Computed values

compound & system & functional & remark & core-level N 1s binding energy (from the vacuum level of the adsorbate-free surface, calibrated to one measured line) [eV] & core-level N 1s binding-energy shift (relative to the substrate's own line) [eV] \\
\hline
bare β-Si3N4(0001) & surface N atom (bonded to 2 Si, and to Hf of the adsorbate; 0.2 Å below the adsorbate-free surface's top heavy atom; one of 3 alike) beside intact adsorbed HfCp(NMe2)3, coverage 0.67 per nm² & PBEsol ΔSCF on r2SCAN+rVV10 geometries & its lab check passed, but had no case like this; the surface is metastable, as it has a lower form; partly dissociated, with a bond stretched by over 18%; at best metastable, as a reacted form is lower & 402.16 & -0.66 \\